Computed values

compound & space group & system & expt. & functional & remark & result \\
\hline
antifluorite K$_2$O & Fm$\bar{3}$m & using the r²SCAN-relaxed structure & cohesive energy 189.2 kcal/mol (atomization energy per formula unit) & diffusion Monte Carlo & - & cohesive energy 2.65 eV per atom \\
cubic perovskite TlMnCl3 & Pm-3m & - & - & revTPSS & in its own antiferromagnetic order & net magnetic moment 0.00 μB/atom \\